Simulation summary

formula	space group	system	theory	remark	result
reaction of IrH* with H* to form Ir* and H2* on Si-terminated IrSi(011) (cell with b < a < c)	-	-	r²SCAN+rVV10//rev-vdW-DF2	this method puts whole depositions too far uphill	reaction energy (each species adsorbed separately) 1.23 eV
Ge(111) with a monolayer of Cl (one on each outermost Ge atom)	-	etch step (*Ge)3GeCl + HF(g) → (*Ge)2GeClF + *GeH (HF breaking the Ge-Ge back bond), 1.25 nm² cell	r²SCAN+rVV10	this method missed its lab check on barriers	activation barrier (from the adsorbed state) 2.31 eV; transition-state energy (relative to the separated reactants) 2.15 eV; reverse barrier 1.24 eV
Al3Sc	Pm-3m	Mg on Sc's site	r²SCAN	not checked against measurements	formation energy relative to that of Mg's most stable site (extreme Al-rich limit, where a native defect costs no energy) 0.00 eV; formation energy relative to that of Mg's most stable site (extreme Sc-rich limit, where a native defect costs no energy) 2.65 eV; formation energy relative to that of Mg's most stable site (chemical potentials midway between their two extremes) 0.92 eV
c-BN	-	hydrogen–carbon complex (H_i–C_B), in its lowest form at each charge	HSE06	not checked against measurements	transition level above valence band (+1/0) 2.63 eV; pressure coefficient of the transition level's height above the valence band (+1/0) 4 meV/GPa; pressure coefficient of the transition level's depth below the conduction band (+1/0) 0 meV/GPa
Sc–Se pair (neutral atoms, isolated)	-	lowest electronic state found, spin-unrestricted	scalar-relativistic CCSD(T)	less sure, as one determinant describes the pair poorly; unlike r2SCAN's	net number of unpaired spins (1.2 Å apart) 1
gas-phase reaction MoO(OiPr)4 → MoO(OH)(OiPr)3 + propene	-	-	transition-state theory on ωB97M(2)//PBE0-D3(BJ)	not checked against measurements	log10 of the high-pressure rate constant in s⁻¹ (200 °C) -9.8; log10 of the high-pressure rate constant in s⁻¹ (300 °C) -5.6; log10 of the high-pressure rate constant in s⁻¹ (400 °C) -2.6
bare monoclinic HfO2(001)	-	ordered monolayer of the thiol C8H18S (R-SH → RS* + H*, R = octyl, H* on a surface anion), 3.79 molecules per nm², 1 per cell	optB88-vdW on rev-vdW-DF2 geometries	not checked against measurements	reaction energy per molecule (from the uncoated surface and the gas, negative if favourable) -2.40 eV
anatase TiO2	I41/amd	H on O's site, in the growth that favours it most, with chemical potentials relative to the elements of -0.71 eV for H and -3.99 eV for O	r²SCAN with HSE06 band edges + a hydrogenic model with r²SCAN's band mass	not checked against measurements	formation energy with Fermi level at valence band top (charge 0) 1.17 eV
Rh	Fm-3m	in shear on (111) along [11-2], other stresses relaxed	RPBE	not checked against measurements	engineering shear strain at the peak stress 15.2 %
h-BN-like AlN with 16.7% La substitution on the cation sublattice, layers constrained to be planar	-	clamped to the wurtzite phase's (0001) plane at +3% biaxial strain, one quasi-random Al40La8N48 cell	HSE06 on r²SCAN+rVV10 geometries	not checked against measurements	highest filled level relative to the wurtzite film's (aligned at the anions) 0.46 eV; lowest empty level relative to the wurtzite film's (aligned at the anions) 0.19 eV
Pd2Ga	Pnma	r2SCAN structure, axes b < a < c	r²SCAN + SOC + Boltzmann transport with a constant relaxation time	the same calculation in r2SCAN missed its lab check on Hall coefficients for a constant mean free path	ordinary weak-field Hall coefficient at 295 K (negative if electron-like) (field along a) 1.89 ×10⁻¹⁰ m³/C; ordinary weak-field Hall coefficient at 295 K (negative if electron-like) (field along b) 0.471 ×10⁻¹⁰ m³/C; ordinary weak-field Hall coefficient at 295 K (negative if electron-like) (field along c) 3.03 ×10⁻¹⁰ m³/C; ordinary weak-field Hall coefficient at 295 K (negative if electron-like) (averaged over directions) 1.80 ×10⁻¹⁰ m³/C
β-MoSi2	P6_222	ruthenium interstitial (Ru_i), in the growth that favours it most, with chemical potentials relative to the elements of -0.83 eV for Ru	r²SCAN with HSE06 band edges + a hydrogenic model with r²SCAN's band mass	an unsure finite-size correction; a lower state may be missing; not checked against measurements	formation energy with Fermi level at valence band top (charge 0) 6.03 eV; formation energy with Fermi level at valence band top (charge -1) 6.03 eV
free-standing (010) slab of polar orthorhombic (Pca21) ZrO2 with 6 cation layers	-	polar axis c, with 1 NH3 taken up on each face per 27 Å² cell	r²SCAN on r²SCAN+rVV10 geometries	not checked against measurements	surface energy (mean of both faces, relative to the crystal and free NH3 at 0 K) 1.0 J/m2; energy relative to the bulk monoclinic (P21/c) phase and free NH3 at 0 K 332.5 meV per cation; energy of the crystal that it was cut from relative to the bulk monoclinic (P21/c) phase 50.0 meV per cation; energy change from the bare film (per NH3 taken up, negative if favorable) -1.421 eV
cubic GaAs	-	iron incorporated on the gallium sublattice (Fe_Ga)	DD-RSH-CAM	-	distance from the Fe atom to its nearest neighbour, As (charge 0) 2.47 Å; displacement of the Fe atom from the lattice site (charge 0) 0.04 Å; distance from the Fe atom to its nearest neighbour, As (charge -1) 2.48 Å; displacement of the Fe atom from the lattice site (charge -1) 0.05 Å
InGaZnO4	P2/m	Se on O's site, with its cations ordered, on the O site with 2 Ga + 2 Zn neighbours at a mean 2.03 Å, net spin 0 μB at charge +2 and 1 μB at charge +1	HSE06	one charge is never the lowest (negative U); one vibration describes it poorly; such barriers missed their lab check, and real ones can be far lower	classical capture barrier from the configuration-coordinate curves (hole capture at charge +1) 0.13 eV
the gas-phase reaction CH2CHI → C2H2 + HI	-	-	ωB97M-V//PBE0-D3(BJ)	not checked against measurements	reaction enthalpy at 298 K 129.4 kJ/mol
Si2=N• dangling bond near the Si4O5N2/Si(001) interface	-	3.7 Å into the amorphous Si4O5N2 from interface 2, total charge 0, reaction: N-H + H′2 → N-H′ + HH′	r²SCAN	one path at one site in one model; not checked against measurements	forward barrier 3.28 eV; reverse barrier 3.14 eV; reaction energy (final less initial state) 0.14 eV
dissociation of adsorbed CCHCHCHC into adsorbed CHCHC and CHC on the Al-terminated Al3Ti(110) surface	-	-	rev-vdW-DF2	not checked against measurements	reaction energy (each species adsorbed separately) 0.39 eV
gas-phase dissociative ionization e⁻ + ZnEtCl → ZnCl⁺ + C2H5 + 2 e⁻	-	-	CCSD(T)//ωB97X-D3(BJ)	not checked against measurements	thermochemical threshold energy at 0 K 11.96 eV
alpha-quartz SiO2	P3_221	carbon–carbon complex (C_Si–C_O), charge +2, C1 symmetry	r²SCAN	-	mean distance from C to 2 O neighbours (for one of the defect's two C) 1.257 Å; bond length C-O (the shortest at the defect) 1.253 Å; net spin moment 0 μB
W-site Au in amorphous W4N	-	mean over sites	RPBE on r²SCAN geometries	not checked against measurements; a learned potential made the glass; only 2 sites gave a value; sites were chosen for an easy hop of the host's atom	binding energy to a neighbouring W vacancy (positive if they attract) 0.47 eV; barrier to hop into a neighbouring W vacancy 0.44 eV; activation energy of the vacancy hop relative to W's own (barrier difference less binding) -0.91 eV
the reaction cyclo[CCCH(O)CHCH]* → CHCHCCCHO* on Mo(321)	-	-	r²SCAN+rVV10//rev-vdW-DF2	the same calculation in rev-vdW-DF2 missed its lab check	activation barrier from the adsorbed reactant 0.41 eV
zero-bias junction of FE Hf0.5Zr0.5O2(001) (Pca2_1) with B-terminated TiB2(0001) on both sides	-	8 cation planes thick, ordered alloy, AlB2-type TiB2 strained to fit the film, abrupt single-domain model, polarization counted from cubic fluorite	LDA on r²SCAN+rVV10 geometries	not checked against measurements	out-of-plane electric field in the film (negative if it opposes the polarization) 3.2 MV/cm
gaseous Si(SiH3)2	-	name: bis(silyl)silicon	binary-encounter-Bethe (BEB) theory on Hartree-Fock orbitals with an ωB97M-V threshold	not checked against measurements	total electron-impact ionization cross section at 10 eV 0.456 Å²; total electron-impact ionization cross section at 12 eV 1.47 Å²; total electron-impact ionization cross section at 15 eV 3.39 Å²; total electron-impact ionization cross section at 20 eV 6.74 Å²; total electron-impact ionization cross section at 30 eV 10.9 Å²; total electron-impact ionization cross section at 50 eV 13.0 Å²